r2SCAN+rVV10 gives a neutral vacant Te site (VTe) in Ir2Te3Se3 (space group Pmn21) (Te-rich) a ΔE_f of 2.61 eV.

r²SCAN gives a neutral vacant O site (VO) in PbBe4TiO7 (space group P63mc) (O-rich) a ΔE_f of 6.62 eV.

r²SCAN gives a neutral Si vacancy in Sr7Si21N32 (space group Pm) (Si-rich) a ΔE_f of 0.59 eV.

r²SCAN gives a neutral Fe vacancy in FeRhSi2 (space group P21) (Fe-rich) a ΔE_f of 0.76 eV.

r2SCANh predicts that a neutral vacant O site (VO) in NiHf(BO3)2 (space group R-3) (O-rich) has a ΔE_f of 6.77 eV.

r²SCAN predicts that a neutral O vacancy in Ba4ErRu3O12 (space group C2/m) (O-rich) has a ΔE_f of 3.57 eV.

r2SCAN+rVV10 gives a neutral vacant Cd site (VCd) in BaCdS2 (space group Pnma) (Cd-rich) a ΔE_f of 3.14 eV.

r2SCAN+rVV10 gives a neutral vacant O site (VO) in CsAsO3 (space group P21/c) (O-rich) a ΔE_f of 1.86 eV.

PBEsol predicts that a neutral vacant Pt site (VPt) in Pt11Ge6 (space group Amm2) (Pt-rich) has a ΔE_f of 0.24 eV.

r²SCAN gives a neutral vacant Bi site (VBi) in CaY4AgAlBi (space group Ima2) (Bi-rich) a ΔE_f of 3.87 eV.

r²SCAN predicts that a neutral vacant Ni site (VNi) in Ti6Ni17Ge4Si3 (space group I4mm) (Ni-rich) has a ΔE_f of 0.13 eV.

r²SCAN predicts that a neutral O vacancy in HfVO3 (space group R-3) (O-rich) has a ΔE_f of 6.51 eV.

r²SCAN gives a neutral vacant N site (VN) in Na5Ca7Co4N12 (space group Pm) (N-rich) a ΔE_f of 0.68 eV.

r²SCAN predicts that a neutral vacant Ni site (VNi) in W3Ni4Pt2 (space group Immm) (Ni-rich) has a ΔE_f of 2.06 eV.

r²SCAN predicts that a neutral vacant O site (VO) in Pb2Be8AlTaO14 (space group Pmc21) (O-rich) has a ΔE_f of 6.76 eV.

r²SCAN gives a neutral vacant Si site (VSi) in Si2P2H7 (space group P-1) (Si-rich) a ΔE_f of 0.06 eV.

r2SCAN+rVV10 gives a neutral Ge vacancy in Be3GeTe5 (space group P1) (Ge-rich) a ΔE_f of 2.14 eV.

r²SCAN gives a neutral vacant S site (VS) in LiSr3CdAsS3 (space group R3m) (S-rich) a ΔE_f of 4.24 eV.

r2SCAN+rVV10 gives a neutral vacant In site (VIn) in spinel cadmium indium selenide (In-rich) a ΔE_f of 4.03 eV.

r²SCAN predicts that a neutral vacant Sn site (VSn) in Sm4RhSn4 (space group C2/m) (Sn-rich) has a ΔE_f of 2.44 eV.

r²SCAN predicts that a neutral Ga vacancy in MgRh2Ga (space group P63/mmc) (Ga-rich) has a ΔE_f of 2.90 eV.

r²SCAN predicts that a neutral vacant Cd site (VCd) in Cd2GeAs4 (space group Pnma) (Cd-rich) has a ΔE_f of 1.40 eV.

r²SCAN gives a neutral vacant O site (VO) in LuY2CuO6 (space group P2/c) (O-rich) a ΔE_f of 2.10 eV.

r²SCAN predicts that a neutral vacant O site (VO) in gadolinium gallium garnet (space group Ia-3d) (O-rich) has a ΔE_f of 5.02 eV.

r²SCAN gives a neutral vacant O site (VO) in LiAlTiO4 (space group P4122) (O-rich) a ΔE_f of 6.75 eV.

r²SCAN predicts that a neutral vacant O site (VO) in LaGeAsO6 (space group P312) (O-rich) has a ΔE_f of 4.14 eV.

r²SCAN predicts that a neutral vacant Be site (VBe) in BeCN2 (space group Pnma) (Be-rich) has a ΔE_f of 4.38 eV.

r²SCAN gives a neutral vacant Nb site (VNb) in Nb4Os4SnSb3 (space group P-43m) (Nb-rich) a ΔE_f of 3.12 eV.

r2SCAN+rVV10 predicts that a neutral vacant W site (VW) in W3TeF16 (space group P1) (W-rich) has a ΔE_f of 2.06 eV.

r²SCAN predicts that a neutral Cu vacancy in CuHg2GaS4 (space group I-42m) (Cu-rich) has a ΔE_f of 0.85 eV.

r²SCAN predicts that a neutral Ga vacancy in AuGaO2 (space group P63/mmc) (Ga-rich) has a ΔE_f of 5.02 eV.

r²SCAN gives a neutral Y vacancy in Y2Os3BeSi4 (space group P-4m2) (Y-rich) a ΔE_f of 4.66 eV.